{"formula": "CrNb2CN2", "sg": "Immm", "xc": "r2SCAN", "DOS near EF (about ±0.4 eV) [states/eV per atom]": 0.401, "max. atomic spin moment ms [μB]": 2.462}
{"formula": "FeCoGe4", "sg": "Cmmm", "xc": "HSE06", "DOS near EF (about ±0.4 eV) [states/eV per atom]": 0.165, "spin polarisation of the electronic states near the Fermi level [%]": 31.85, "max. atomic spin moment ms [μB]": 1.721}
{"formula": "Nb4Si3GeS4", "sg": "I-42m", "case": "on the lattice of Nb4Si3GeSe4", "xc": "MVS", "DOS near EF (about ±0.4 eV) [states/eV per atom]": 0.376}
{"formula": "monoclinic Bi₅O₄Y₃", "sg": "No. 5", "case": "in the Y₃Sc₅O₄ lattice", "xc": "PBEsol", "DOS near EF (about ±0.4 eV) [states/eV per atom]": 0.248}
{"formula": "YFe2Ge2", "sg": "I4/mmm", "xc": "HSE06", "remark": "doubtful: it relaxed to a cell whose proportions differ from the given one's by over 8%", "DOS near EF (about ±0.4 eV) [states/eV per atom]": 0.277, "spin polarisation of the electronic states near the Fermi level [%]": -37.57, "max. atomic spin moment ms [μB]": 3.141}
{"formula": "trigonal PtSe₈Ta₂W", "sg": "No. 156", "xc": "HSE06", "DOS near EF (about ±0.4 eV) [states/eV per atom]": 0.421}
{"formula": "monoclinic HfY₄Zn₆Zr", "sg": "No. 12", "xc": "r²SCAN+SOC", "DOS near EF (about ±0.4 eV) [states/eV per atom]": 0.814}
{"formula": "tetragonal InLu", "sg": "No. 123", "xc": "optPBE-vdW", "DOS near EF (about ±0.4 eV) [states/eV per atom]": 0.750}
{"formula": "tetragonal CrNNi₂Pt", "sg": "No. 123", "xc": "HSE06", "DOS near EF (about ±0.4 eV) [states/eV per atom]": 0.347, "spin polarisation of the electronic states near the Fermi level [%]": -0.33, "max. atomic spin moment ms [μB]": 2.617}
{"formula": "hexagonal AsCuSr", "sg": "No. 187", "xc": "PBEsol", "DOS near EF (about ±0.4 eV) [states/eV per atom]": 0.249}
{"formula": "orthorhombic MoS₂Se₆TiW₂", "sg": "No. 25", "xc": "rVV10", "DOS near EF (about ±0.4 eV) [states/eV per atom]": 0.401, "Voigt–Reuss–Hill shear modulus [GPa]": 29.35, "E_VRH [GPa]": 73.77, "maximum zone-centre vibrational frequency of the computational cell [1/cm]": 365.6, "enthalpy of mixing ΔH_mix from the Pmm2 end members W₃MoS₂Se₆ and Ti₃MoS₂Se₆ [meV atom⁻¹]": 15.78, "Poisson's ratio νH in the Hill approximation": 0.257}
{"formula": "tetragonal GeLuS", "sg": "No. 129", "xc": "optB86b-vdW", "DOS near EF (about ±0.4 eV) [states/eV per atom]": 0.313}
{"formula": "CuAl2-type NiTa₂", "sg": "No. 140", "xc": "r2SCAN", "DOS near EF (about ±0.4 eV) [states/eV per atom]": 0.839}
{"formula": "trigonal Rh₉TiV₂", "sg": "No. 164", "xc": "r2SCAN", "DOS near EF (about ±0.4 eV) [states/eV per atom]": 0.661, "maximum zone-centre vibrational frequency of the computational cell [1/cm]": 274.1, "enthalpy of mixing ΔH_mix from the Pm3̄m end members TiRh₃ and VRh₃ [meV atom⁻¹]": -8.601}
{"formula": "orthorhombic InS", "sg": "No. 63", "xc": "PBEsol", "DOS near EF (about ±0.4 eV) [states/eV per atom]": 0.333}
{"formula": "orthorhombic AlGaLa", "sg": "No. 38", "xc": "rVV10", "DOS near EF (about ±0.4 eV) [states/eV per atom]": 0.662}